First-principles data

DFT-HSE06 run on TiZr2HfO8 (P-4m2) finished: calculated minimum direct band gap = 3.790 eV
BLYP run on Al2Ga3Sb5 (R3m), at 3 GPa finished: volume per atom = 30 Å^3/atom
DFT-HSE06 run on Si4C3Ge (P63mc), -3% uniaxial strain along [0001] finished: calculated bandgap energy = 0.4 eV
mBJ run on wurtzite InSb, +1.5% shear strain between [1-100] and [11-20] finished: calculated bandgap energy = 0.6 eV [experimental value: unstrained InSb (zincblende, F-43m): band gap 0.18 eV (298 K)]